Task: estimate the PBEsol on HSE06 geometries result for the vanadium interstitial in diamond-cubic Ge (at the measured lattice, charge +2, spin 3/2, about Td symmetry, nucleus: Ge with 4 Ge at 2.44 to 2.52 Å and 1 V at 2.58 Å, 2.58 Å from the atom with the most spin, mean of 4 alike) (remark: the isotropic part lacks core polarization).
Answer: ⁷³Ge Fermi contact hyperfine interaction 3.32 MHz and uniaxial part (A∥ − A_iso)/2 of the Ge-73 hyperfine tensor 0.14 MHz

Task: estimate the PBE0-D3(BJ) on r2SCAN+rVV10 geometries result for the reaction Si-CH3 + CH3OH → Si-OCH3 + CH4 of one molecule with one Si-CH3 bond in amorphous carbon-doped silicon oxide (SiCOH) with a methyl/Si molar ratio of unity (represented by Si22C22O33H66) (at one 1.85 Å bond picked for a low transition state, with the attacked Si bonded to 2 O and 2 C, and the leaving C to 3 H and 1 Si at angles of 111°, 111° and 112° to the bond) (remark: barely checked against measurements; the glass is a bond-switching model; probably about 0.2 eV too low, to judge by coupled cluster on molecules).
Answer: energy of the transition state with respect to the separated reactants (free molecule and glass) 1.55 eV and E_a (from the molecule's lowest state next to the bond) 1.86 eV

Task: estimate the RPBE//r2SCAN+rVV10 result for the reaction Co* + DME(g) → Co(DME)* (DME = 1,2-dimethoxyethane) at the added Co atom (originally bonded to 4 Cl) on CoCl2(10-14) slab with one more CoCl2 unit (1.49 nm² cell) (remark: not checked against measurements; its electronic state is in doubt).
Answer: reaction energy of the ligand's uptake -0.28 eV

Task: estimate the HSE06 on r2SCAN geometries result for a Ga atom (bonded to 5 O; 2.59 Å from the defect) at interstitial H (charge -1; as a hydroxyl; nearest metals Ga at 2.4 Å, Ga at 2.6 Å, Ga at 2.9 Å, Zn at 3.0 Å and Ga at 3.1 Å) in amorphous Ga-Zn-O with Ga:Zn = 2:1 (remark: such values missed their lab check; a learned potential made the glass; metals trap two of the electrons).
Answer: ⁷¹Ga QCC (C_Q) -10.3 MHz